Computed values

| compound | system | functional | remark | change in electron barrier height at the top interface relative to the stoichiometric interface [eV] |
|---|---|---|---|---|
| shorted MIM capacitor with a wurtzite Al₀.₆₇Sc₀.₃₃N(0001) dielectric and Pt(111) electrodes | 8 cation planes thick, ordered alloy with zigzag chains of the rarer cation, fcc Pt strained to fit the film, single domain, with 1 N added for each outermost cation at its top interface, polarized toward the top interface | PBEsol on r2SCAN+rVV10 geometries | not checked against measurements | -0.44 |
| short-circuited Mo(110)/Hf₀.₅Zr₀.₅O₂(001)/Mo(110) capacitor with a polar Pca2_1 film | 8 cation layers, chemically ordered alloy, body-centered cubic Mo strained into lattice match with the film, sharp-interface monodomain model, P relative to Fm-3m fluorite, top-interface N excess of 1/2 per terminating cation, polarized from top to bottom | LDA on r2SCAN+rVV10 geometries | not checked against measurements | -0.11 |
| TiN/o-Hf₀.₅Zr₀.₅O₂/TiN stack in short circuit ((001)-oriented Pca2_1 film, Ti-terminated (111) electrodes) | 8 cation planes thick, ordered alloy, rock-salt TiN strained to fit the film, abrupt single-domain model, polarization counted from cubic fluorite, with Ti in place of all the outermost cations at its top interface, polarized toward the top interface | r2SCAN+rVV10 | not checked against measurements; sensitive to spin; the film became distorted at an interface; the reference film became distorted at an interface | 0.11 |
| short-circuited Ru(0001)/Hf₀.₅Zr₀.₅O₂(111)/Ru(0001) capacitor with a polar Pca2_1 film | 6 cation planes thick, ordered alloy, hcp Ru strained to fit the film, abrupt single-domain model, polarization counted from cubic fluorite, with La in place of all the outermost cations and 1/2 O removed for each outermost cation at its top interface, polarized toward the top interface | RPBE on r2SCAN+rVV10 geometries | not checked against measurements | 0.20 |